Calculated properties

* ZrNbWPd (space group Immm): GGA-PBEsol (remark: without LO-TO splitting) highest optical phonon frequency at Γ 250 cm⁻¹
* YPd2Al3 (space group P6/mmm): r2SCAN+SOC density of states within about 0.2 eV of the Fermi energy 0.370 states/eV per atom
* MgTiZnPt (space group F-43m): MACE-MPA-0 (machine-learned potential) Hill shear modulus 46.83 GPa, VRH Young's modulus 124.4 GPa, ν_VRH 0.328, longitudinal acoustic velocity (polycrystalline average) 4.579 km s⁻¹, shear sound speed (polycrystalline) 2.317 km s⁻¹, Debye characteristic temperature from elastic data 308.0 K
* Ru5Ir (space group P-62m): r²SCAN isotropically averaged Drude plasma energy 7.741 eV, free-carrier plasma energy in the ab plane 7.403 eV, intraband plasma frequency ω_p (E ∥ c) 8.376 eV, direction-averaged ρλ 5.266 10⁻¹⁶ Ω m², ρ_0λ within the basal plane 5.696 10⁻¹⁶ Ω m², ρλ figure of merit for c-axis transport 4.575 10⁻¹⁶ Ω m²